Simulation summary

Task: estimate the r2SCAN result for cotunnite-type PbF2(010) (3.9 Å thick).
Answer: mean distance to the nearest neighbour 2.293 Å, distance between the film's outermost nuclei 2.108 Å and shortest distance between two atoms 2.249 Å

Task: estimate the PBE result for the (10-10) surface of C14 SrMg2 [P63/mmc] (11.2 Å film).
Answer: mean distance to the nearest neighbour 3.312 Å, distance between the film's outermost nuclei 9.348 Å and shortest distance between two atoms 3.119 Å

Task: estimate the PBEsol result for InBiAsSb(11-20) [R3m, No. 160] (6.2 Å thick).
Answer: mean distance to the nearest neighbour 2.830 Å, distance between the film's outermost nuclei 4.541 Å and shortest distance between two atoms 2.677 Å

Task: estimate the PBEsol result for AlGa2P2As(010) [Cm, No. 8] (3.9 Å thick).
Answer: mean distance to the nearest neighbour 2.311 Å, distance between the film's outermost nuclei 2.635 Å and shortest distance between two atoms 2.281 Å

Q: What does PBEsol give for CdLaCsN2(100) [Cmc2_1, No. 36] (5.6 Å thick)?
A: The mean distance to the nearest neighbour is 2.373 Å, the distance between the film's outermost nuclei is 5.412 Å and the shortest distance between two atoms is 2.123 Å.

Task: estimate the PBE result for La2SO6(001) [C2/c, No. 15] (4.0 Å thick).
Answer: mean distance to the nearest neighbour 1.814 Å, distance between the film's outermost nuclei 2.208 Å and shortest distance between two atoms 1.487 Å

Task: estimate the PBE result for Al2Tl2AuCo(11-20) [R-3m, No. 166] (8.4 Å thick).
Answer: mean distance to the nearest neighbour 2.543 Å, distance between the film's outermost nuclei 6.451 Å and shortest distance between two atoms 2.364 Å

Task: estimate the PBE result for orthorhombic FeSe2(010) (14.5 Å thick) (remark: doubtful).
Answer: mean distance to the nearest neighbour 2.337 Å, distance between the film's outermost nuclei 13.18 Å and shortest distance between two atoms 2.253 Å

Task: estimate the PBEsol result for AlCu3(010) [P2_1/m, No. 11] (4.0 Å thick).
Answer: mean distance to the nearest neighbour 2.459 Å, distance between the film's outermost nuclei 2.887 Å and shortest distance between two atoms 2.449 Å

Task: estimate the PBE result for the (111) surface of NiSi2 [Fm-3m] (12.6 Å film).
Answer: mean distance to the nearest neighbour 2.336 Å, distance between the film's outermost nuclei 10.77 Å and shortest distance between two atoms 2.317 Å

Task: estimate the PBEsol result for ZnBiHf(110) [P4/mmm, No. 123] (4.6 Å thick).
Answer: mean distance to the nearest neighbour 2.787 Å, distance between the film's outermost nuclei 3.807 Å and shortest distance between two atoms 2.494 Å

Task: estimate the PBEsol result for the (100) surface of CoNiSi2 [P21] (13.2 Å film).
Answer: mean distance to the nearest neighbour 2.263 Å, distance between the film's outermost nuclei 12.37 Å and shortest distance between two atoms 2.191 Å